Within PBE, a substitutional Pb impurity at the Al site (PbAl) in B20 PtAl (1 in 16) is found to have a DOS within ~0.4 eV of EF of 0.134 states/eV per atom.